r²SCAN+D3(BJ) gives Se8 Ta1 W3 (Imm2) (+1.5% uniaxial strain along [100]) a near-Fermi-level density of states (DOS, window half-width ≈ 0.4 eV) of 0.250 states/eV per atom, an energy relative to the unstrained structure of 2.452 meV atom⁻¹ and a longitudinal stress in uniaxial tension (+) or compression (−) of 2.587 GPa.
SOGGA gives Cu2 Fe2 O6 Te1 (C2/m) a near-Fermi-level density of states (DOS, window half-width ≈ 0.4 eV) of 0.473 states/eV per atom, a spin polarization near E_F of -9.05 % and a maximum spin magnetic moment on a single atom of 3.598 μB.
r²SCAN-L predicts that Sr4Ir4Ga2SiGe (I4mm) has a near-Fermi-level density of states (DOS, window half-width ≈ 0.4 eV) of 0.481 states/eV per atom.
GGA-PBEsol predicts that Mn1 Ru4 Si3 (I4/mmm) (on the lattice of MnRu4Ge3) has a near-Fermi-level density of states (DOS, window half-width ≈ 0.4 eV) of 0.429 states/eV per atom, a VRH shear modulus G of 89.82 GPa, an E_VRH of 233.0 GPa, a maximum spin magnetic moment on a single atom of 3.201 μB, a VRH Poisson's ratio of 0.297 and a polycrystalline longitudinal sound velocity of 6.050 km/s.
rMS-RPBEl gives B16 Ca3 Mg1 (Pm) a near-Fermi-level density of states (DOS, window half-width ≈ 0.4 eV) of 0.023 states/eV per atom.
r²SCAN predicts that Fe2 Pd1 Ru9 (P4/mmm) (remark: doubtful) has a near-Fermi-level density of states (DOS, window half-width ≈ 0.4 eV) of 1.026 states/eV per atom, a spin polarization near E_F of 1.21 % and a maximum spin magnetic moment on a single atom of 2.726 μB.
v2-sregTM predicts that LaPdAl (Pnma) (on the lattice of GdPdAl) has a near-Fermi-level density of states (DOS, window half-width ≈ 0.4 eV) of 0.476 states/eV per atom.
optPBE-vdW predicts that Co3 Hf8 Ni1 (P4/mmm) has a near-Fermi-level density of states (DOS, window half-width ≈ 0.4 eV) of 1.019 states/eV per atom, a spin polarization near E_F of -7.30 % and a maximum spin magnetic moment on a single atom of 0.710 μB.